Calculated properties

r2SCAN predicts that Ag₂Ra₅O₉ [No. 139] has an O p character at E_F of 75 %.